hydroxylated (101) face of α-cristobalite SiO₂ with 4.9 OH nm⁻² present as single silanols, band of the O-H stretch of weakly hydrogen-bonded OH bonded to Si (the lower in wavenumber of 2 such; 2 modes per cell) at the reacting site before the step O-SiMe3* + Si2Cl6 → O-Si(SiCl3)Cl2* + SiMe3Cl (earlier: SiMe3(NMe2) binds at O-H and loses NMe2 as HNMe2; SiCl3 = trichlorosilyl), 1.6 nm² per periodic cell
functional: PBEsol
remark: not checked against measurements
infrared intensity I⊥ (per cell, field perpendicular to the surface plane): 24 km/mol